- C in place of one Si atom in the top plane of the Si-terminated Mo3Si(110) surface: rev-vdW-DF2 (remark: this method missed its lab check on pure metals) ΔE_f(C_Si) vs. CH₄(g) − 2 H₂(g) and solid Si 3.06 eV, energy of segregation from the corresponding site 3.2 Å deep to this site (negative if favorable) -1.68 eV
- Cl_Mo in MoSi₂(101̄1) (hexagonal, Si termination, site depth 2.4 Å), Cl displaced from the lattice site after relaxation: BEEF-vdW on rescaled rev-vdW-DF2 geometries (remark: the same calculation in rev-vdW-DF2 missed its lab check on pure metals; metastable, as a structure with a displaced host atom lies over 1 eV lower) substitution energy of Cl for Mo (Cl referenced to gas-phase HCl minus ½ H₂, Mo to solid Mo) 5.91 eV
- Sn in place of one Al atom 5.3 Å below the Al-terminated Al3Ta(110) surface: RPBE on rescaled rev-vdW-DF2 geometries (remark: the same calculation in rev-vdW-DF2 missed its lab check on pure metals) E_sub (Sn replacing Al, solid α-Sn and solid Al references) 1.19 eV
- one F atom filling a single Si vacancy 0.6 Å beneath the Co/Si-terminated (100) facet of CoSi, F displaced from the lattice site after relaxation: BEEF-vdW on rescaled rev-vdW-DF2 geometries (remark: the same calculation in rev-vdW-DF2 missed its lab check on pure metals; the clean slab may be magnetic; metastable, as the impurity lies lower away from the site) substitution energy of F for Si (F referenced to gas-phase HF minus ½ H₂, Si to solid Si) 1.86 eV
- In in place of one Ru atom in the top plane of the Ru(0001) surface: RPBE on rescaled rev-vdW-DF2 geometries (remark: the same calculation in rev-vdW-DF2 missed its lab check on pure metals) E_subst for In replacing Ru, with μ(In) = E(InH₃, gas) − (3/2)E(H₂, gas) and μ(Ru) = E(solid Ru) per atom -2.96 eV, energy of segregation from the corresponding site 4.2 Å deep to this site (negative if favorable) -2.36 eV
- Mo_W defect 3.1 Å beneath the Si-terminated surface of tetragonal WSi₂(112): rev-vdW-DF2 (remark: this method missed its lab check on pure metals) formation energy of substitutional Mo on the W site (referenced to the elemental solids) -0.48 eV, energy of segregation from the corresponding site 5.1 Å deep to this site (negative if favorable) -0.01 eV
- S in place of one Si atom 6.1 Å below the Si-terminated CoSi2(111) surface: r²SCAN+rVV10 on rescaled rev-vdW-DF2 geometries (remark: the same calculation in rev-vdW-DF2 missed its lab check on pure metals; the thin clean slab is slightly more stable with its upper planes slid) substitution energy of S for Si (S referenced to gas-phase H₂S minus H₂, Si to solid Si) 0.96 eV
- one Sb atom filling a single Rh vacancy 0.2 Å beneath the Al/Rh-terminated (110) facet of RhAl, Sb displaced from the lattice site after relaxation: RPBE on rescaled rev-vdW-DF2 geometries (remark: the same calculation in rev-vdW-DF2 missed its lab check on pure metals) E_subst for Sb replacing Rh, with μ(Sb) = E(SbH₃, gas) − (3/2)E(H₂, gas) and μ(Rh) = E(solid Rh) per atom 0.15 eV, energy of segregation from the corresponding site 4.3 Å deep to this site (negative if favorable) -3.74 eV